DD-PBE0 on HSE06 geometries run on 4H-CSi in P6_3mc, C–C complex (C_Si–C_i), 4H polytype, charge +1, spin 1/2, on the quasi-cubic site of Si, about Cs symmetry, nucleus: C with 1 C at 1.52 Å and 3 Si at 1.88 to 1.98 Å, 1.52 Å from the atom with the most spin, mean of 2 alike finished: isotropic ¹³C hyperfine coupling constant = -13.2 MHz, b(¹³C) (where A∥ = a + 2b) = 3.61 MHz, integrated spin magnetization in the atom's Voronoi volume = 0.033 electrons
DD-PBE0 on HSE06 geometries run on cubic diamond (C), substitutional Hg impurity (HgC), charge +1, spin 3/2, about Td symmetry, nucleus: C with 3 C at 1.49 Å and 1 Hg at 1.94 Å, with the most spin, mean of 4 alike finished: isotropic ¹³C hyperfine coupling constant = 15.5 MHz, b(¹³C) (where A∥ = a + 2b) = 16.3 MHz, integrated spin magnetization in the atom's Voronoi volume = 0.407 electrons